Calculated properties

bare (110) surface of NiAl, ordered monolayer of the sulfonic acid C12H26O3S (R-SO3H → RSO3* + ½ H2, R = dodecyl)
functional: r2SCAN+rVV10 on rev-vdW-DF2 geometries
remark: this kind of calculation missed its lab check
optimal packing density in terms of energy per molecule, comparing 3.46 and 4.33: 4.33 molecules/nm²

unmodified HfO$_{2}$(001) in the monoclinic phase, ordered monolayer of the carboxylic acid C13H23F3O2 (R-COOH → RCOO* + H*, R = 12,12,12-trifluorododecyl, H* on a surface anion)
functional: r2SCAN+rVV10 on rev-vdW-DF2 geometries
remark: this kind of calculation missed its lab check; at one density or more, includes a rearrangement of the surface
optimal packing density in terms of energy per molecule, comparing 2.53 and 3.79: 2.53 molecules/nm²